Computed values

| Formula | Symmetry | System | Functional | Remark | Result |
|---|---|---|---|---|---|
| La₃Ni₄Si₂ | C2/m | - | TASK | - | N(E) within ~0.2 eV of EF 0.698 states/eV per atom |
| TiTaMn | - | (110) film, about 11 Å thick, with Hf for the outermost Mn | OFR2 | - | N(E) within ~0.2 eV of EF 0.954 states/eV per atom |
| HfPdCu | P4/mmm | - | r2SCAN | - | N(E) within ~0.2 eV of EF 0.407 states/eV per atom |
| V₂NbTa₂C₅ (110) surface | I4/mmm | 4.3 Å film | r2SCAN | - | N(E) within ~0.2 eV of EF 0.422 states/eV per atom |
| anticotunnite Mg₂Si (001) surface | - | 8.0 Å film | EV93 | - | N(E) within ~0.2 eV of EF 0.179 states/eV per atom |
| CaPdAgSi₂ (100) surface | I4̄m2 | 8.4 Å film | HSEsol | doubtful | N(E) within ~0.2 eV of EF 0.371 states/eV per atom |
| TiNiAl₂ | - | (001) film, about 12 Å thick (on the ordered crystal's own axes), with Cu for the outermost Al | PBEsol | - | N(E) within ~0.2 eV of EF 0.634 states/eV per atom |
| HfRu₂Si₂ (100) surface | I4/mmm | 8.1 Å film | r2SCAN-L | - | N(E) within ~0.2 eV of EF 0.560 states/eV per atom |
| TaNi₅ (100) surface | C2/m | 11.4 Å film | r2SCAN | - | N(E) within ~0.2 eV of EF 0.973 states/eV per atom |
| L12-ordered AgCu₃ | - | - | TM | - | N(E) within ~0.2 eV of EF 0.313 states/eV per atom |
| NbPt₂ (110) surface | I4/mmm | 11.9 Å film | PBEsol | - | N(E) within ~0.2 eV of EF 0.553 states/eV per atom |
| Pd₄Au₃Sn (100) surface | I4/mmm | 8.4 Å film | r2SCAN | doubtful | N(E) within ~0.2 eV of EF 0.353 states/eV per atom |
| Ag8Al | I4/mmm | - | SG4 | - | N(E) within ~0.2 eV of EF 0.282 states/eV per atom |
| TiAu₃Zn₃ (0001) surface | R3̄ | 12.0 Å film | PBEsol | - | N(E) within ~0.2 eV of EF 0.589 states/eV per atom; spin polarisation of the electronic states near the Fermi level 2.91 %; highest spin moment of any atom 0.345 μ_B |
| La₂Pt₃NiIn₂ (112̄0) surface | P3m1 | 9.1 Å film | HISS | - | N(E) within ~0.2 eV of EF 0.402 states/eV per atom |
| Sc3Pt3CuGe2 | P-62m | (10-10) surface, 22.7 Å film | HISS | - | N(E) within ~0.2 eV of EF 0.358 states/eV per atom |
| SrMgZn₂Ge₂ (112̄0) surface | P3̄m1 | 8.6 Å film | LDA | - | N(E) within ~0.2 eV of EF 0.139 states/eV per atom |
| Zr₆C₅ (110) surface | C2/m | 9.5 Å film | PBEsol | - | N(E) within ~0.2 eV of EF 0.399 states/eV per atom |
| Mo₂GaC | - | (10-10) film, about 8 Å thick, with Al for the outermost Ga | PBEsol | - | N(E) within ~0.2 eV of EF 0.798 states/eV per atom |
| TaW₆ (101̄0) surface | R3̄ | 6.8 Å film | PBEsol | - | N(E) within ~0.2 eV of EF 0.907 states/eV per atom |
| BaZnGa (112̄0) surface | P6₃/mmc | 4.4 Å film | PBEsol | - | N(E) within ~0.2 eV of EF 1.328 states/eV per atom |
| BaPd₂SnSb (010) surface | P2₁/m | 4.7 Å film | HISS | - | N(E) within ~0.2 eV of EF 0.585 states/eV per atom |
| VW₃N₄ (100) surface | Imm2 | 7.1 Å film | r2SCAN+SOC | - | N(E) within ~0.2 eV of EF 0.434 states/eV per atom |
| V₂Al₃ | - | (100) film, about 9 Å thick ({310} on the underlying cubic axes), with Ga for the outermost Al | MS0 | - | N(E) within ~0.2 eV of EF 0.684 states/eV per atom |
| Ir₅Pt | P4/mmm | - | r2SCAN+SOC | - | N(E) within ~0.2 eV of EF 0.977 states/eV per atom |
| Y₂FeCo₃ (101̄0) surface | P6₃/mmc | 8.8 Å film | HISS | doubtful: the cells may be in different spin or electronic states, so their differences needn't come from the stated change | N(E) within ~0.2 eV of EF 0.293 states/eV per atom; spin polarisation of the electronic states near the Fermi level 45.85 %; highest spin moment of any atom 3.058 μ_B |
| Mg3TiRh4 | R-3m | (11-20) surface, 10.9 Å film | vdW-DF-C09 | - | N(E) within ~0.2 eV of EF 0.478 states/eV per atom |
| Ti3MoIr | Cmcm | (001) surface, 6.6 Å film | r2SCAN+SOC | - | N(E) within ~0.2 eV of EF 0.894 states/eV per atom |
| NiCu₄ (101) surface | I4/mmm | 5.0 Å film | HISS | - | N(E) within ~0.2 eV of EF 0.306 states/eV per atom |
| CrIr | Pmma | (100) surface, 12.5 Å film | HSE06 | - | N(E) within ~0.2 eV of EF 0.566 states/eV per atom |
| WOF₃ | Cmcm | - | r2SCAN+SOC | - | N(E) within ~0.2 eV of EF 0.622 states/eV per atom |
| SrGaBi (110) surface | Pnma | 8.4 Å film | PBEsol | - | N(E) within ~0.2 eV of EF 0.233 states/eV per atom |